PBE+D3 predicts that a (1 1 0)-oriented tetragonal MgCdSe2 surface (space group I-42d) (17.0 Å thick layer) has an electron affinity of 4.15 eV.

PBE+D3(BJ) gives a (1 0 0)-oriented monoclinic MgZn2O3 surface (space group C2/m) (13.4 Å thick layer) an electron affinity of 4.01 eV.

vdW-DF2 predicts that the (11-20) surface of MnSiSb2 (space group P3m1) (5.9 Å film) has an electron affinity of 4.43 eV.

r2SCAN0 predicts that the (11-20) surface of YAlInN3 (space group P3m1) (8.1 Å film) has an electron affinity of 2.17 eV.

LDA gives a (10-10)-oriented 4H-silicon carbide surface (space group P6_3mc) (8.0 Å thick hydrogen-passivated film) an electron affinity of 2.46 eV.

PBE predicts that a (11-20)-oriented rhombohedral Ga2Al2SbAs3 surface (space group R3m) (10.4 Å thick layer) has an electron affinity of 4.24 eV.

r2SCAN+rVV10 predicts that an ultrathin sheet of 1T-hafnium diselenide (4-layer-thick film) has an electron affinity of 5.05 eV.

HSE06 gives a (0 0 1)-oriented tetragonal sodium borohydride surface (space group P4_2/nmc) (14.5 Å thick layer) an electron affinity of 0.79 eV.

PBE+D3(BJ) gives an ultrathin sheet of orthorhombic WMoSe4 (space group Pmmn) (3-layer-thick film) an electron affinity of 3.92 eV.

LDA predicts that an ultrathin sheet of monoclinic PbNiI4 (space group C2/m) (1 ML) has an electron affinity of 5.25 eV.

HSE06@PBE predicts that a (11-20)-oriented rhombohedral magnesium zirconate surface (space group R3c) (8.0 Å thick layer) has an electron affinity of 2.52 eV.

r2SCAN+D4 gives a (11-20)-oriented wurtzite aluminum nitride surface (4.7 Å thick layer) an electron affinity of 2.93 eV. Measurements on AlN (wurtzite, P63mc) find an electron affinity of 1.9 eV (298 K).

HSE06@PBE gives the (11-20) surface of AlBN2 (space group P3m1) (8.6 Å film) an electron affinity of 2.09 eV.

HSE06+D3(BJ) gives a (0 0 1)-oriented monoclinic hafnia surface (space group P2_1/c) (10.6 Å thick layer) an electron affinity of 2.36 eV. Measurements on HfO2 (phase not stated) find an electron affinity of 2.5 eV.

PBEsol gives a silicon-for-boron substitution (Si(B)) in a sheet of boron nitride (with 6.25% silicon) an electron affinity of 2.99 eV.

PBEsol predicts that an ultrathin sheet of MoW3S4Te4 (remark: doubtful) has an electron affinity of 4.65 eV.

PBE+D3 gives an ultrathin sheet of monoclinic InSb3Te6 (space group Cm) (1 ML) (remark: doubtful) an electron affinity of 4.37 eV.

RPBE gives a (11-20)-oriented trigonal PbSi2 surface (space group P3m1) (4.2 Å thick layer) an electron affinity of 4.04 eV.

r2SCAN predicts that a (1 1 0)-oriented cubic CaMgGe surface (space group F-43m) (9.6 Å thick layer) has an electron affinity of 2.69 eV.

LDA gives an ultrathin sheet of Ga3TeSeS an electron affinity of 4.12 eV.

PBEsol predicts that a (0 0 1)-oriented rock salt strontium oxide surface (space group Fm-3m) (13.0 Å thick layer) has an electron affinity of 1.12 eV. Experiment gives SrO (Fm-3m) an electron affinity of 1 eV.

PBEsol gives a (11-20)-oriented rhombohedral Pb5S3SeTe surface (space group R3m) (8.6 Å thick layer) an electron affinity of 3.55 eV.

HSE06 gives a (1 0 0)-oriented orthorhombic SnGeO4 surface (space group Pmn2_1) (9.3 Å thick layer) an electron affinity of 6.05 eV.

r2SCAN+D3(BJ) predicts that an ultrathin sheet of orthorhombic MoSSe (space group Pnma) (2-layer-thick film) has an electron affinity of 4.13 eV.